Calculated properties

PBEsol on rescaled r2SCAN geometries run on Mo (space group Im-3m), brittle cleavage along a (100) sheet of Hf solutes occupying Mo lattice sites, Hf coverage 2.52 atoms nm⁻² or 1 per 4 primitive 1×1 cells, no net cell charge, cleavage through a 1.58 Å interlayer gap (remark: not checked against measurements; may be of another magnetic state) finished: change in the rigid work of separation per Hf atom (from the pure crystal's) = -0.85 eV, peak traction (in rigid separation, estimated at r2SCAN's peak opening) = 40.2 GPa, relative change in the peak traction (from the pure crystal's, estimated at r2SCAN's peak opening) = -4.7 %